Simulation summary

The band of the symmetric C-H stretch of CH3 bonded to Si (3 modes per cell) at the reacting site before the step O-SiMe3* + Al2Me6 → O-Al2Me5* + SiMe4 (earlier: SiMe3(NMe2) binds at O-H and loses NMe2 as HNMe2) on hydroxylated α-Al2O3(0001), with 15.3 bridging OH per nm² (1.4 nm² cell) was studied in r2SCAN+rVV10 (remark: such values missed their lab check in r2SCAN+rVV10), where its harmonic wavenumber of the band's lowest mode equals 2993 cm-1 and its harmonic wavenumber of the band's highest mode equals 3003 cm-1.